Calculated properties

monoclinic Fe₂Al₂Si₃ (C2/m, no. 12)
functional: r²SCAN
E_form: -0.15 eV/atom

rhombohedral MgZrO₃ (R3c, no. 161)
functional: r2SCAN+U
E_form: -3.48 eV/atom

monoclinic AlWO₄ (C2/m, no. 12)
functional: r²SCAN
E_form: -2.71 eV/atom

tetragonal MgBO₂F (I-42m, no. 121)
functional: r²SCAN
E_form: -2.92 eV/atom

orthorhombic Ca₃SiSe₅ (Pmn2₁, no. 31)
functional: r²SCAN
E_form: -1.65 eV/atom

monoclinic Sr₂YMnO₅ (P2₁/m, no. 11)
functional: r2SCAN+U
E_form: -3.03 eV/atom

monoclinic Ru₂SiO₇ (P2₁, no. 4)
functional: r2SCAN+rVV10
E_form: -1.60 eV/atom

monoclinic TiAuP (P2₁/m, no. 11)
functional: r2SCAN+rVV10
E_form: -0.81 eV/atom

monoclinic Sb₃Te₅ (C2/m, no. 12)
functional: r2SCAN+rVV10
E_form: -0.11 eV/atom

monoclinic LiMnMoO₄F (Cc, no. 9)
functional: r2SCAN+U
E_form: -2.31 eV/atom

orthorhombic ScAl₃C₃ (Pnma, no. 62)
functional: r²SCAN
E_form: -0.49 eV/atom

tetragonal CaB₂C₂ (P4/mbm, no. 127)
functional: r2SCAN+rVV10
E_form: -0.42 eV/atom

triclinic Ge₃MoO₉ (P1, no. 1)
functional: r²SCAN
E_form: -1.76 eV/atom

Th4AuAs3 (Cmcm)
functional: r2SCAN+rVV10
E_form: -1.34 eV/atom

monoclinic ScGeO₂(BO₃) (Cc, no. 9)
functional: r²SCAN
E_form: -2.60 eV/atom

cubic CaCu₆O₈ (Fm-3m, no. 225)
functional: r²SCAN
E_form: -1.03 eV/atom

orthorhombic NiCuSi₂ (Immm, no. 71)
functional: r²SCAN
E_form: -0.26 eV/atom

L10 NiPd (P4/mmm, no. 123)
functional: r²SCAN
E_form: 0.04 eV/atom

trigonal Ir₂Zn₃Sn₅ (P-3m1, no. 164)
functional: r²SCAN
E_form: -0.16 eV/atom

hexagonal Ni₂Si (P-62m, no. 189)
functional: r²SCAN
E_form: -0.53 eV/atom
lab value: Ni2Si (Pnma): formation enthalpy -33.5 kcal/mol (298 K)

triclinic Ba₂Sr₃O₅ (P-1, no. 2)
functional: r²SCAN
E_form: -2.87 eV/atom

Li8TiAl7Si8 (F-43m)
functional: r²SCAN
E_form: -0.22 eV/atom

orthorhombic La₃AcAl₄O₁₂ (Cmmm, no. 65)
functional: HSE
E_form: -3.43 eV/atom

monoclinic CaZr₅C₃ (P2/c, no. 13)
functional: r²SCAN
E_form: -0.68 eV/atom

orthorhombic TaVGe₂ (Cmmm, no. 65)
functional: r²SCAN
E_form: -0.26 eV/atom

tetragonal HgGeMoBr₆ (P4/nmm, no. 129)
functional: r2SCAN+rVV10
E_form: -0.38 eV/atom

tetragonal Mn₂Au₂Te (I-4m2, no. 119)
functional: r2SCAN+rVV10
E_form: -0.34 eV/atom

monoclinic BaCo₂NbN₃ (P2₁/c, no. 14)
functional: r²SCAN
E_form: -0.70 eV/atom

orthorhombic Ta₂Mn₄Al₃C₃ (Cmcm, no. 63)
functional: r²SCAN
E_form: -0.32 eV/atom

monoclinic Y₂ZrGeSe₆ (P2/c, no. 13)
functional: HSE06+D3
E_form: -1.58 eV/atom

triclinic PrZrCl₇ (P-1, no. 2)
functional: r2SCAN+rVV10
E_form: -2.40 eV/atom

tetragonal BaGdO (P4/mmm, no. 123)
functional: r²SCAN
E_form: -2.01 eV/atom